With r²SCAN, we obtain for the (11-20) surface plane of rhombohedral In5N2PAs2 (R3m) (7.9 Å film) a surface energy of 0.41 J/m².
With mBEEF, we obtain for the (110) surface plane of monoclinic dipotassium hexabromoosmate (C2/m) (5.9 Å film) (remark: doubtful: it includes the strain energy of another functional's geometry) a surface energy of 0.08 J/m².
Calculations on the (110) surface of MnFeAl2 (Cmcm) (12.2 Å film) with r²SCAN (remark: doubtful: it includes the strain energy of another functional's geometry) yield a surface energy of 1.57 J/m².
Calculations on the (100) surface plane of tetragonal LaIrRhAs2 (P4/nmm) (8.6 Å film) with vdW-DF-cx (remark: doubtful: it includes the strain energy of another functional's geometry) yield a surface energy of 1.31 J/m².